tetragonal SrTiO3, palladium dopant on a titanium site, charge -2, spin 1, about Ci symmetry, nucleus: Ti with 6 O at 1.80 to 2.02 Å, 3.89 Å from the atom with the most spin, mean of 2 alike
functional: DD-PBE0 on HSE06 geometries
remark: some of the distortion may be the host's own
net spin on the atom (in its Voronoi cell): 0.028 electrons

HfO2:(Y,Mo) in the polar Pca2₁ phase, on 12.5% and 6.25% of cation sites respectively, stress-free, one quasi-random Hf26Y4Mo2O64 cell, uniform polarization reversal with the polar and spacer layers swapping roles
functional: r2SCAN+rVV10
mean travel of the anions relative to the cations: 0.521 Å
effective charge of an anion over its travel: -1.95 e